Simulation summary

Sr2TiRuO6 in P4/mmm, P4/mmm order with 67% unlike pairs
functional: DFT-r2SCAN
remark: doubtful
ΔE vs. Fm-3m order: 25.19 meV/atom

MgNi₂Ga in P4₂/mmc
functional: SOGGA
remark: doubtful
ΔE vs. Fm-3m order: 14.18 meV/atom

Sr₂HgGe in Pm-3m
functional: PBEsol+D3
remark: doubtful: it includes the strain energy of another functional's geometry
ΔE vs. Fm-3m order: 66.14 meV/atom

Ba2MgWO6 in P4/mmm, P4/mmm order with 33% unlike pairs
functional: optB86b-vdW
remark: doubtful: it includes the strain energy of another functional's geometry
ΔE vs. Fm-3m order: 196.2 meV/atom

MgSnF₆ in P4/mmm, P4/mmm ordering, 67% unlike pairs
functional: DFT-PBEsol
ΔE vs. Fm-3m order: 79.66 meV/atom

Cs2PbHgCl6 in P4/mmm, P4/mmm order with 67% unlike pairs
functional: DFT-HSE06
ΔE vs. Fm-3m order: 4.850 meV/atom

VRu₂Ga in Pm-3m
functional: MS0
ΔE vs. Fm-3m order: 61.28 meV/atom

Ba₂MgMoO₆ in P4/mmm, P4/mmm ordering, 33% unlike pairs
functional: TPSS
remark: doubtful: it includes the strain energy of another functional's geometry
ΔE vs. Fm-3m order: 168.4 meV/atom

Cs₂AgBiCl₆ in P4/mmm, P4/mmm ordering, 67% unlike pairs
functional: HSE12s
remark: doubtful: it includes the strain energy of another functional's geometry
ΔE vs. Fm-3m order: 46.40 meV/atom

Co2FeSi in P4/mmm
functional: DFT-r2SCAN
remark: doubtful: it includes the strain energy of another functional's geometry
ΔE vs. Fm-3m order: 151.7 meV/atom

Cs₂CdZnF₆ in P4/mmm, P4/mmm ordering, 33% unlike pairs
functional: MACE-MPA-0 (machine-learned potential)
ΔE vs. Fm-3m order: 9.480 meV/atom

AgSbH6 in P4/mmm, P4/mmm order with 67% unlike pairs
functional: DFT-HSE06
remark: doubtful: it includes the strain energy of another functional's geometry
ΔE vs. Fm-3m order: 45.24 meV/atom

K₂ZrTaN₆ in P4/mmm, P4/mmm ordering, 67% unlike pairs
functional: HSEsol
remark: doubtful: it includes the strain energy of another functional's geometry
ΔE vs. Fm-3m order: 11.88 meV/atom

Ca₆SnSiO₂ in P4/mmm, P4/mmm ordering, 33% unlike pairs
functional: mBEEF
ΔE vs. Fm-3m order: -5.316 meV/atom

K₂ZrPoO₆ in P4/mmm, P4/mmm ordering, 33% unlike pairs
functional: DFT (LDA)
remark: doubtful: it includes the strain energy of another functional's geometry
ΔE vs. Fm-3m order: 61.37 meV/atom

Sr₂HgSn in Pm-3m
functional: DFT (LDA)
remark: doubtful: it includes the strain energy of another functional's geometry
ΔE vs. Fm-3m order: 71.17 meV/atom